Computed values

crystal & case & functional & remark & result \\
\hline
the aqueous cleavage of the Hf-O bond of Hf(OH)3-OHf(OH)3 (a cluster model of HfO2) by H3PO4 & 3 further explicit waters, etchant at 1 mol/L, a path on which the metal first binds the new group & PBE0-D3(BJ)/SMD//B3LYP-D4 & this method missed its lab check; the metal has fewer neighbors than in many solids, so may react far more easily than its film; the metal may hold too few waters; ωB97M-V's barriers on metals are below measured ones; forms with a further bridge, which can be much lower, were left out & log10 of the Eyring rate per bond in s⁻¹ (25 °C, 1 mol/L of etchant) 4.1 \\
aqueous cleavage of the Si-H bond of SiH2(CH3)-H (a cluster model of hydrogen-rich SiC or SiCO) by HF & 1 M etchant, +3 explicit H2O, direct reaction, no adduct formed & r²SCAN-D4/SMD//B3LYP-D4 & this method missed its lab check; the change with temperature is unreliable & log10 of the Eyring rate per bond in s⁻¹ (80 °C, 1 mol/L of etchant) -1.1 \\
aqueous oxidation of the Si-H bond of Si-H on the dimer of a nine-atom cage cut from Si(100) and capped with H (a cluster model of silicon) by peracetic acid & etchant conc. 1 M, single-step oxidation, 3 added explicit H₂O & ωB97M-V/SMD//B3LYP-D4 & this method missed its lab check; the change with temperature is unreliable & log10 of the Eyring rate per bond in s⁻¹ (80 °C, 1 mol/L of etchant) -8.7 \\
aqueous cleavage of the Si-O bond of Si(OSiH3)2(SiH3)-OSiH3 (a cluster model of silicon's native oxide) by H3PO4 & 3 extra explicit H2O, [etchant] = 1 M, associative pathway & LC-ωPBE-D3(BJ)/SMD//B3LYP-D4 & this method missed its lab check; the change with temperature is unreliable & log10 of the Eyring rate per bond in s⁻¹ (80 °C, 1 mol/L of etchant) 0.0; log10 of the Eyring rate per bond in s⁻¹ (160 °C, 1 mol/L of etchant) 0.1 \\
the aqueous oxidation of the Si-H bond of SiH(OH)2-H by HO2⁻ & 3 further explicit waters, etchant at 1 mol/L, multistep oxidation & LC-ωPBE-D3(BJ)/SMD//B3LYP-D4 & this method missed its lab check; the change with temperature is unreliable & log10 of the Eyring rate per bond in s⁻¹ (80 °C, 1 mol/L of etchant) -0.1 \\
cleavage of the Si–Si bond in the Si cluster model SiH$_{2}$F-SiH$_{3}$ by aqueous F⁻ & 3 extra explicit H2O, [etchant] = 1 M, associative pathway & DLPNO-CCSD(T)/CBS//B3LYP-D4 plus ωB97M-V/SMD solvation & this method missed its lab check; rough, as its top isn't a saddle & log10 of the Eyring rate per bond in s⁻¹ (25 °C, 1 mol/L of etchant) 1.7 \\
cleavage of the Si–N bond of the silicon nitride cluster model SiF$_{3}$-NHSiF$_{3}$ by H$_{3}$PO$_{4}$ in aqueous solution & 3 extra explicit H2O, [etchant] = 1 M, associative pathway & LC-ωPBE-D3(BJ)/SMD//B3LYP-D4 & this method missed its lab check; the change with temperature is unreliable; ωB97M-V's Si-N barriers are far below those from measured etch rates & log10 of the Eyring rate per bond in s⁻¹ (80 °C, 1 mol/L of etchant) 6.6; log10 of the Eyring rate per bond in s⁻¹ (160 °C, 1 mol/L of etchant) 6.0 \\
the aqueous cleavage of the Si-C bond of SiF3-CH2F (a cluster model of a low-k film, as made or after a plasma) by F⁻ & 3 further explicit waters, etchant at 1 mol/L, associative path & PBE0-D3(BJ)/SMD//B3LYP-D4 & this method missed its lab check; the change with temperature is unreliable & log10 of the Eyring rate per bond in s⁻¹ (80 °C, 1 mol/L of etchant) -4.6 \\
Sn-O bond breaking in Sn(OH)$_{3}$-OGa(OH)$_{2}$(H$_{2}$O) by aqueous HCl, as a cluster model of an oxide of In, Ga, Zn or Sn (IGZO, ITO and the like) & via initial addition of the incoming ligand to the metal, 1 M etchant as a preformed complex, 3 added explicit waters & LC-ωPBE-D3(BJ)/SMD//B3LYP-D4 & this method missed its lab check; the change with temperature is unreliable; the metal has fewer neighbors than in many solids, so may react far more easily than its film; the metal may hold too few waters; ωB97M-V's barriers on metals are below measured ones; forms with a further bridge, which can be much lower, were left out & log10 of the Eyring rate per bond in s⁻¹ (80 °C, 1 mol/L of preassociated etchant) 4.8 \\
the aqueous cleavage of the Ti-O bond of TiF3-OTi(OH)3 (a cluster model of TiO2) by acid hydrolysis with H3O⁺ & 3 further explicit waters, etchant at 1 mol/L, hydrolysis & ωB97M-V/C-PCM//B3LYP-D4 & this method missed its lab check; the change with temperature is unreliable; the metal has fewer neighbors than in many solids, so may react far more easily than its film; the metal may hold too few waters; ωB97M-V's barriers on metals are below measured ones; forms with a further bridge, which can be much lower, were left out & log10 of the Eyring rate per bond in s⁻¹ (80 °C, 1 mol/L of etchant) 2.2; log10 of the Eyring rate per bond in s⁻¹ (160 °C, 1 mol/L of etchant) 4.2 \\
SiH$_{2}$(SiH$_{3}$)-H + H$_{2}$O$_{2}$ + HF reaction in water oxidizing the Si-H bond (silicon cluster model) & 3 extra explicit H2O, preassociated etchant at 1 mol/L, multistep oxidation & r²SCAN-D4/SMD//B3LYP-D4 & this method missed its lab check; the change with temperature is unreliable & log10 of the Eyring rate per bond in s⁻¹ (80 °C, 1 mol/L of preassociated etchant) -3.8 \\
aqueous oxidation of the Si-Si bond of SiF3-SiH2CH3 (a cluster model of carbon-doped silicon) by HO2⁻ & reactants plus 3 explicit H2O, etchant conc. 1 M, multistep oxidative route & DLPNO-CCSD(T)/CBS//B3LYP-D4 plus ωB97M-V/SMD solvation & this method missed its lab check; the change with temperature is unreliable; another path, with a much lower barrier, may be taken instead & log10 of the Eyring rate per bond in s⁻¹ (80 °C, 1 mol/L of etchant) 8.5 \\
HF-induced Si–H bond breaking in the silicon model cluster SiH(SiH$_{3}$)$_{2}$–H in water & no further explicit waters, etchant at 1 mol/L, direct path with no adduct & ωB97M-V/C-PCM//B3LYP-D4 & this method missed its lab check; the change with temperature is unreliable & log10 of the Eyring rate per bond in s⁻¹ (80 °C, 1 mol/L of etchant) -13.5 \\
hydrolytic cleavage of the silicon–oxygen bond of the SiGe model compound Si(GeH$_{3}$)$_{3}$-OH facilitated by aqueous H$_{3}$PO$_{4}$ & 3 extra explicit H2O, [etchant] = 1 M, associative pathway & LC-ωPBE-D3(BJ)/SMD//B3LYP-D4 & this method missed its lab check; the change with temperature is unreliable & log10 of the Eyring rate per bond in s⁻¹ (80 °C, 1 mol/L of etchant) 0.3; log10 of the Eyring rate per bond in s⁻¹ (160 °C, 1 mol/L of etchant) 0.7 \\
bond-cleaving attack of HF, accompanied by HCl, on the Si–N bond of the Si3N4 cluster model Si(NH$_{2}$)$_{2}$(OH)-NH$_{2}$ in water & reactants plus 3 explicit H2O, preformed etchant complex conc. 1 M, associative mechanism & PBE0-D3(BJ)/SMD//B3LYP-D4 & this method missed its lab check; the change with temperature is unreliable; ωB97M-V's Si-N barriers are far below those from measured etch rates & log10 of the Eyring rate per bond in s⁻¹ (80 °C, 1 mol/L of preassociated etchant) 7.1 \\
H$_{3}$O⁺-mediated Ge–O bond hydrolysis in GeH(SiH$_{3}$)$_{2}$–OH (SiGe cluster model) in aqueous solution & 3 extra explicit H2O, [etchant] = 1 M, associative pathway & LC-ωPBE-D3(BJ)/SMD//B3LYP-D4 & this method missed its lab check; the change with temperature is unreliable & log10 of the Eyring rate per bond in s⁻¹ (80 °C, 1 mol/L of etchant) 7.5; log10 of the Eyring rate per bond in s⁻¹ (160 °C, 1 mol/L of etchant) 7.0 \\
the aqueous oxidation of the Si-Si bond of SiH2(SiH3)-SiH3 (a cluster model of silicon) by HO2⁻ & no further explicit waters, etchant at 1 mol/L, multistep oxidation & ωB97M-V/C-PCM//B3LYP-D4 & this method missed its lab check; the change with temperature is unreliable; with so few waters the barrier may be far off & log10 of the Eyring rate per bond in s⁻¹ (80 °C, 1 mol/L of etchant) 7.2 \\
the aqueous cleavage of the Ga-O bond of Ga(OH)2(H2O)-OIn(OH)2(H2O) (a cluster model of an oxide of In, Ga, Zn or Sn, such as IGZO or ITO) by H3PO4 & 3 further explicit waters, etchant at 1 mol/L, a path on which the metal first binds the new group & LC-ωPBE-D3(BJ)/SMD//B3LYP-D4 & this method missed its lab check; the change with temperature is unreliable; the metal has fewer neighbors than in many solids, so may react far more easily than its film; the metal may hold too few waters; ωB97M-V's barriers on metals are below measured ones; forms with a further bridge, which can be much lower, were left out & log10 of the Eyring rate per bond in s⁻¹ (80 °C, 1 mol/L of etchant) 6.1; log10 of the Eyring rate per bond in s⁻¹ (160 °C, 1 mol/L of etchant) 7.5 \\
OH⁻/N(CH$_{3}$)$_{4}$⁺-driven aqueous cleavage of the Si-O bond in the SiO_xN_y model cluster Si(NH$_{2}$)$_{2}$(OH)-OSiH$_{3}$ & reactants plus 3 explicit H2O, preformed etchant complex conc. 1 M, associative mechanism & LC-ωPBE-D3(BJ)/SMD//B3LYP-D4 & this method missed its lab check; the change with temperature is unreliable & log10 of the Eyring rate per bond in s⁻¹ (80 °C, 1 mol/L of preassociated etchant) 4.0 \\
SiH(OSiH$_{3}$)(SiH$_{3}$)-SiH$_{3}$ as a cluster model of native oxide on Si, Si-Si bond oxidized by H$_{2}$O$_{2}$(aq) with HCl(aq) & one-step oxidation by 1 molar preassociated etchant with 3 added explicit waters & LC-ωPBE-D3(BJ)/SMD//B3LYP-D4 & this method missed its lab check; the change with temperature is unreliable & log10 of the Eyring rate per bond in s⁻¹ (80 °C, 1 mol/L of preassociated etchant) -7.8 \\
cleavage of the Si–Si bond in the Si cluster model SiH$_{2}$(SiH$_{3}$)-SiH$_{3}$ by aqueous F⁻ & 6 extra explicit H2O, [etchant] = 1 M, associative pathway & PBE0-D3(BJ)/SMD//B3LYP-D4 & this method missed its lab check; the change with temperature is unreliable & log10 of the Eyring rate per bond in s⁻¹ (80 °C, 1 mol/L of etchant) -4.6 \\
water-induced Si–Ge bond scission in aqueous Si(GeH$_{3}$)(OH)$_{2}$-GeH$_{3}$ (a molecular model of SiGe) & associative reaction in pure water with 6 more waters included explicitly & PBE0-D3(BJ)/SMD//B3LYP-D4 & this method missed its lab check; the change with temperature is unreliable; ωB97M-V's barriers for Ge and SiGe are far above those from measured etch rates & log10 of the Eyring rate per bond in s⁻¹ (80 °C, in pure water) 1.3; log10 of the Eyring rate per bond in s⁻¹ (160 °C, in pure water) 1.4 \\
OH⁻-mediated Y–O bond scission in the Y$_{2}$O$_{3}$ model cluster Y(OH)F(H$_{2}$O)-OY(OH)$_{2}$(H$_{2}$O) in water & microsolvated by 3 additional H2O, c(etchant) = 1 mol/L, bond hydrolysis & LC-ωPBE-D3(BJ)/SMD//B3LYP-D4 & this method missed its lab check; the change with temperature is unreliable; the metal has fewer neighbors than in many solids, so may react far more easily than its film; the metal may hold too few waters; ωB97M-V's barriers on metals are below measured ones; forms with a further bridge, which can be much lower, were left out & log10 of the Eyring rate per bond in s⁻¹ (80 °C, 1 mol/L of etchant) 8.0 \\
the aqueous cleavage of the Si-O bond of Si(CH3)2-O in the ring Si(CH3)2O(SiH2O) (a cluster model of a low-k organosilicate) by F⁻ & 3 further explicit waters, etchant at 1 mol/L, associative path & PBE0-D3(BJ)/SMD//B3LYP-D4 & this method missed its lab check; the change with temperature is unreliable & log10 of the Eyring rate per bond in s⁻¹ (80 °C, 1 mol/L of etchant) 5.4 \\